At the rev-vdW-DF2//r2SCAN+rVV10 level, the removal of one surface atom as GeCl2(g) on Ge(111), with one Cl on each top Ge atom, after adsorbing 14.4 O per nm² (1.25 nm² cell) (remark: not checked against measurements; a rebuilt layer, which a real surface needn't reach; an upper bound) shows a removal energy (at the easiest site found, with any ligands taken from the surface) of 1.41 eV. According to r2SCAN+rVV10, the removal of one surface atom as SiF3(g) on 4H-SiC(000-1), with one H on each top C atom, after adsorbing 4.1 HF per nm² (0.98 nm² cell) (remark: not checked against measurements; a rebuilt layer, which a real surface needn't reach; an upper bound; on the hexagonally stacked one of this polytype's two terraces) has a removal energy (at the easiest site found, with any ligands taken from the surface) of 4.09 eV.